Calculated properties

At the HISS level, tetragonal ordered Sn0.5Ge0.25Si0.25(110) (No. 122) (6.4 Å film, hydrogen-capped) shows an ionization energy of 5.19 eV.

At the DFT-HSE06 level, the (001) surface of InHBr (C2/m) (8.9 Å film) shows an ionization energy of 5.71 eV.

At the DFT-HSE06 level, a freestanding sheet of HfSnS4 shows an ionization energy of 7.42 eV.

At the SOGGA level, monoclinic Nb2O2F3(001) (No. 15) (10.7 Å film) shows an ionization energy of 4.25 eV.

At the rev-vdW-DF2 level, a freestanding sheet of monoclinic NbTeI3 (No. 13) (2 layers) shows an ionization energy of 5.22 eV.

At the DFT-HSE06 level, orthorhombic InTiF5(010) (No. 44) (4.5 Å film) shows an ionization energy of 8.01 eV.

At the DFT-r2SCAN level, the (101) surface of BaAl2Te4 (P4/nbm) (5.2 Å film) shows an ionization energy of 5.30 eV.

According to DFT-HSE06, monoclinic Sc2MnNiO6(010) (No. 14) (8.0 Å film) (remark: not the ground state) has an ionization energy of 6.88 eV.